LaF3(0001), ligand transfer F* + HCOOH → HCOO* + HF, which hands HCOO to a top La atom (originally bonded to 9 F), 1.33 nm² cell by r²SCAN+rVV10 => d_O-La (new bond, product) 2.53 angstrom
LaCl3 surface with (10-10) orientation, ligand transfer Cl* + Hacac → acac* + HCl, which hands acac to a top La atom (originally bonded to 8 Cl), in-plane supercell area: 1.96 nm2 by r²SCAN+rVV10 => d_O-La (new bond, product) 2.27 angstrom